| Formula | Space group | System | Method | E_form [eV] |
|---|---|---|---|---|
| ZrHfGe2S2 | P4mm, #99 | neutral S-on-Ge antisite, relative to the pure elements, supercell of 24 atoms | GGA-PBE | 0.2 |
| SnSiGe2 | Pmn2_1, #31 | neutral Sn vacancy, relative to the pure elements, supercell of 32 atoms | r2SCAN meta-GGA | 2.8 |